Computed values

DD-PBE0 on HSE06 geometries gives the oxygen-silicon pair (O_P–Si_In) in zincblende indium phosphide (space group F-43m, No. 216) (charge +1, spin 1/2, about Cs symmetry) (remark: this charge is never the stable one) a net spin on all the In atoms of 0.55 electrons, a net spin on all the O atoms of 0.08 electrons, a net spin on all the P atoms of 0.35 electrons and a net spin on all the Si atoms of 0.01 electrons.